First-principles data

HSE06+D3(BJ) gives Ga4Br3Cl (space group Cm) a formation energy from the elements of -0.76 eV per atom.

LDA predicts that Zn5S3SeTe (space group R3m) (remark: doubtful: it includes the strain energy of another functional's geometry) has a formation energy from the elements of -0.68 eV per atom.

PBEsol gives MgAs2P2 (space group P21/c) a formation energy from the elements of -0.23 eV per atom.

r²SCAN+SOC predicts that AgIn2AsTe2 (space group I-4m2) has a formation energy from the elements of -0.37 eV per atom.

LDA predicts that Hf2Zr2O (space group P-3m1) has a formation energy from the elements of -1.17 eV per atom.

HSE06 predicts that Au4Cd2Sn3BiSb2 (space group I-42m) has a formation energy from the elements of -0.07 eV per atom.

HSE06 predicts that Mg3Zn2CdCl6 (space group C2/m) has a formation energy from the elements of -1.30 eV per atom.

PBEsol predicts that K2YRuO6 (space group Fm-3m) has a formation energy from the elements of -1.88 eV per atom.

PET-MAD-S 1.6 (machine-learned potential) gives B3Al2P2Sb3 (space group R3m) a formation energy from the elements of -0.09 eV per atom.

LDA gives CaAl2C2 (space group P-3m1) a formation energy from the elements of -0.29 eV per atom.

PBEsol gives BaCdPt2Al (space group I-4m2) (remark: doubtful: it relaxed to a cell whose proportions differ from the given one's by over 8%) a formation energy from the elements of -0.64 eV per atom.

HSE06 predicts that Ti4CdC2P (space group P-6m2) has a formation energy from the elements of -0.90 eV per atom.

HSE06 predicts that Ti2Ru5Ir (space group Amm2) has a formation energy from the elements of -0.35 eV per atom.

PBEsol gives RuRh3Pt4 (space group P4/mmm) a formation energy from the elements of 0.13 eV per atom.

SevenNet-l3i5 (machine-learned potential) gives SrScInO4 (space group Cmc21) a formation energy from the elements of -2.62 eV per atom.

rMS-RPBEl predicts that Al5As2Sb3 (space group R3m) (remark: doubtful: it includes the strain energy of another functional's geometry) has a formation energy from the elements of -0.27 eV per atom.